Simulation summary

compound  symmetry  case  theory  ionization energy [eV]
LaOS  Cmce, no. 64  (3 1 1) face, outermost layer O2S, subsurface La4S2, from the bulk band edges  HSE06  4.76